We ran r2SCAN on B-site Au at the 90° As-core Shockley partial in As1 B1 (F-43m, No. 216) (Burgers vector 1/6⟨112⟩, line along ⟨110⟩, glide plane (111), core structure: glide set, with the double-period reconstruction, one defect per 13.5 Å of line) and found that its Au nearest-neighbour distance at the dislocation core (q = -2) is 2.38 Å, its Loewdin partial charge of the gold atom at the dislocation core, for overall defect charge -2 is 0.75 e, its core-centre distance of the minimum-energy site, charge -2 is 0.2 Å and its ΔV/V (Voronoi) of its most favorable site in the clean core (q = -2) is 1.2 %.

We ran r2SCAN on substitutional Au on the Ga site at the As core of the vacancy Frank partial in As1 Ga1 (F-43m, No. 216) ((111) stacking fault bounded by a 1/3⟨111⟩ partial running along ⟨110⟩, minimum-energy core found, linear defect density 1 per 16.0 Å) and found that its Au nearest-neighbour distance at the dislocation core (q = 0) is 2.44 Å, its Loewdin partial charge of the gold atom at the dislocation core, for overall defect charge 0 is 0.53 e, its core-centre distance of the minimum-energy site, charge 0 is 0.7 Å and its ΔV/V (Voronoi) of its most favorable site in the clean core (q = 0) is 2.6 %.